RaMgPH (P3m1, No. 156), (0001) biaxial strain, ε∥ = +1%, ε⊥ = 0 | PBEsol (remark: doubtful: two programs disagree under PBEsol) | extraordinary minus ordinary refractive index: -0.093
CaAlAsO (P6_3mc, No. 186) | r²SCAN (remark: doubtful: two programs disagree under PBEsol) | extraordinary minus ordinary refractive index: -0.378
TaSbO5 (P4/n, No. 85) | PBEsol (remark: doubtful: two programs disagree under PBEsol) | extraordinary minus ordinary refractive index: 0.044
SnPbHf2O6 (R3m) | r²SCAN (remark: doubtful: two programs disagree under PBEsol) | extraordinary minus ordinary refractive index: -0.065